gaseous ZrHF⁺, doublet, cation of: fluorohydridozirconium by ωB97X-D3(BJ) => ZPE correction 0.187 eV
gaseous HfO⁺, doublet, cation of: hafnium monoxide by ωB97X-D3(BJ) => ZPE correction 0.066 eV, harmonic vibrational frequency 1069 cm⁻¹
gaseous BiMe2⁺, singlet, cation of: dimethylbismuth by ωB97X-D3(BJ) => ZPE correction 1.941 eV
gaseous NbOBr, name: bromooxoniobium by ωB97X-D3(BJ) => ZPE correction 0.092 eV
gaseous HfCl3(dmp), name: trichloro(3-dimethylaminopropyl)hafnium by ωB97X-D3(BJ) => ZPE correction 4.714 eV
gaseous MoO(Me-amd), name: (N,N'-dimethylacetamidinato)oxomolybdenum by ωB97X-D3(BJ) => ZPE correction 3.674 eV
gaseous AlHI, name: hydridoiodoaluminium by ωB97X-D3(BJ) => ZPE correction 0.171 eV
gaseous Zr(OiPr)3⁺, singlet, cation of: triisopropoxozirconium by ωB97X-D3(BJ) => ZPE correction 8.078 eV
gaseous AlHBr⁻, singlet, anion of: bromohydridoaluminium by ωB97X-D3(BJ) => ZPE correction 0.147 eV
gaseous RuCp⁺, singlet, cation of: (cyclopentadienyl)ruthenium by ωB97X-D3(BJ) => ZPE correction 2.339 eV
gaseous RuI2(CO)3⁻, doublet, anion of: tricarbonyldiiodoruthenium by ωB97X-D3(BJ) => ZPE correction 0.709 eV
gaseous SbMe2(SMe), name: (methanethiolato)dimethylantimony by ωB97X-D3(BJ) => ZPE correction 3.059 eV
gaseous BiF3⁺, doublet, cation of: bismuth trifluoride by ωB97X-D3(BJ) => ZPE correction 0.135 eV
gaseous GeCl3(NEtMe)⁻, doublet, anion of: trichloro(ethylmethylamino)germane by ωB97X-D3(BJ) => ZPE correction 3.110 eV
gaseous GaH2(NH2)⁺, doublet, cation of: amidodihydridogallium by ωB97X-D3(BJ) => ZPE correction 1.007 eV, lowest harmonic vibrational wavenumber 72 cm⁻¹, harmonic wavenumber of the highest-frequency mode 3533 cm⁻¹
gaseous HNSi, name: iminosilylene by ωB97X-D3(BJ) => ZPE correction 0.384 eV
gaseous SnMe3(CH2tBu), name: trimethyl(neopentyl)tin by ωB97X-D3(BJ) => ZPE correction 7.050 eV
gaseous MoCl2(CO)2⁺, doublet, cation of: dicarbonyldichloromolybdenum by ωB97X-D3(BJ) => ZPE correction 0.509 eV, lowest harmonic vibrational wavenumber 30 cm⁻¹, harmonic wavenumber of the highest-frequency mode 2280 cm⁻¹
gaseous AlCl2(NMe3)⁻, singlet, anion of: dichloro(trimethylamine)aluminium by ωB97X-D3(BJ) => ZPE correction 3.405 eV
gaseous Y(iPr-fmd), name: (N,N'-diisopropylformamidinato)yttrium by ωB97X-D3(BJ) => ZPE correction 5.902 eV
gaseous Ir(MeCp)(chd), name: (1,3-cyclohexadiene)(methylcyclopentadienyl)iridium by ωB97X-D3(BJ) => ZPE correction 6.526 eV
gaseous Mn(OH)(CO)3⁺, sextet, cation of: tricarbonyl(hydroxo)manganese by ωB97X-D3(BJ) => ZPE correction 0.896 eV
gaseous ZnEt(tBu)⁺, doublet, cation of: (tert-butyl)(ethyl)zinc by ωB97X-D3(BJ) => ZPE correction 5.017 eV
gaseous WF3(NH2)⁻, doublet, anion of: amidotrifluorotungsten by ωB97X-D3(BJ) => ZPE correction 0.832 eV, lowest harmonic vibrational wavenumber 107 cm⁻¹, harmonic wavenumber of the highest-frequency mode 3661 cm⁻¹